DFT results

We ran GGA-PBEsol on the (010) face of IIn (space group Cmcm) (d_slab = 12.5 Å) and found that its average nearest-neighbor distance is 3.191 angstrom, its slab thickness between the outermost nuclei is 9.876 angstrom and its minimum atomic pair distance r_min is 3.168 angstrom.
We ran GGA-PBEsol on the (101̄0) face of ordered Sc₀.₅In₀.₅N (space group R3̄m) (d_slab = 4.7 Å) and found that its average nearest-neighbor distance is 2.097 angstrom, its slab thickness between the outermost nuclei is 4.905 angstrom and its minimum atomic pair distance r_min is 1.986 angstrom.
When the (001) face of O₂Ti(B) (space group C2/m) (d_slab = 18.8 Å) is calculated with GGA-PBEsol, the average nearest-neighbor distance is 1.854 angstrom, the slab thickness between the outermost nuclei is 17.16 angstrom and the minimum atomic pair distance r_min is 1.766 angstrom.
We ran GGA-PBEsol on the (100) face of GeHfSi₃Ti (space group C2) (d_slab = 6.5 Å) and found that its average nearest-neighbor distance is 2.583 angstrom, its slab thickness between the outermost nuclei is 4.389 angstrom and its minimum atomic pair distance r_min is 2.523 angstrom.